| formula | space group | case | theory | volume [Å³/atom] |
|---|---|---|---|---|
| Zr2N2Te | P63/mmc, hexagonal | +2% biaxial strain in the (0001) plane | r²SCAN | 17.2 |
| Zr2TaN3 | Immm | - | PBEsol | 11.3 |
| silver lithium lanthanum phosphide AgLi2LaP2 | P-3m1, trigonal | +1.5% uniaxial strain along [0001] | PBEsol+D3(BJ) | 16.9 |
| lithium rhodium nickel carbide LiRh2NiC | P4/mmm, tetragonal | - | MS1 | 11.8 |
| indium gallium antimonide InGaSb2 | P3m1, trigonal | - | PET-MAD-S 1.6 (machine-learned potential) | 32.0 |
| strontium gold zinc silicide Sr2Au2ZnSi5 | Amm2, orthorhombic | -0.5% uniaxial strain along [100] | r²SCAN+SOC | 19.6 |
| In3AlAs2SbP | Cm, monoclinic | - | PBEsol+D3(BJ) | 26.7 |
| niobium nickel aluminum germanide Nb2Ni4Al3Ge3 | I4/mmm, tetragonal | - | r²SCAN+rVV10 | 13.3 |
| beryllium mercury magnesium sulfide BeHgMg2S4 | R3m, rhombohedral | - | r²SCAN-L | 21.2 |
| lanthanum nickel copper silicide LaNiCuSi | P63mc, hexagonal | - | PET-OMat-S (machine-learned potential) | 18.2 |
| niobium rhodium tin antimonide Nb4Rh4Sn3Sb | P-43m, cubic | -0.5% biaxial strain in the (111) plane | HSE03 | 19.2 |
| Cd3S2Se | Immm, orthorhombic | at 0.5 GPa | r²SCAN | 21.0 |